Computed values

Pt3La3Si7 in Amm2
functional: r2SCAN meta-GGA
interband ε2 at 0.5 eV: 69
interband ε2 at 0.75 eV: 41
interband ε2 at 1 eV: 31
interband ε2 at 1.25 eV: 26
interband ε2 at 1.5 eV: 22
interband ε2 at 2 eV: 19

InPd2La2 in Immm
functional: r2SCAN meta-GGA
reflectivity at 450 nm: 41 %
reflectivity at 550 nm: 51 %
reflectivity at 633 nm: 55 %
reflectivity at 650 nm: 55 %

AlNaH2 in Pm
functional: r2SCAN meta-GGA
formation energy relative to the convex hull: 69 meV/atom
cohesive energy per atom: 2.49 eV atom⁻¹
volumetric mass density: 1.39 g/cm³

SrCo2Sb2 in I4/mmm
functional: r2SCAN meta-GGA
V/N: 21.2 Å³ per atom